At the r²SCAN level, Cd4MgZnSe5Te (Cm, no. 8) shows an E_form of -0.82 eV/atom.
According to optB88-vdW, 3R-TaS2 (R3m, no. 160) (under biaxial strain of +1% in the (0001) plane) has an electronic density of states near the Fermi level (within about 0.2 eV) of 0.842 states/eV per atom, a ⟨vF⟩ of 2.391 10⁵ m/s, a ΔE vs. the undeformed cell of 2.901 meV per atom and a mean in-plane normal stress in the tension-positive convention of 2.493 GPa.
At the PET-OMat-S (machine-learned potential) level, NaLi3TiS4 (P-43m, no. 215) shows a volume per atom of 23.2 Å³ per atom.
At the PET-OMat-S (machine-learned potential) level, Ga4As3N (P-43m, no. 215) shows a volume per atom of 20.2 Å³ per atom.